Calculated properties

At the MACE-MPA-0 (machine-learned potential) level, rhombohedral Ti2AlCuO6 (space group R3, #146) (+2.4% biaxial (0001) strain at constant perpendicular cell length) shows a total energy per atom referenced to zero strain of 17.41 meV/atom and an average in-plane stress (σxx + σyy)/2 (tensile > 0) of 10.88 GPa.
At the GGA-PBE level, orthorhombic Sn4Ag3 (space group Amm2, #38) shows a D(E) averaged from about 0.2 eV below to about 0.2 eV above EF of 0.389 states/eV per atom.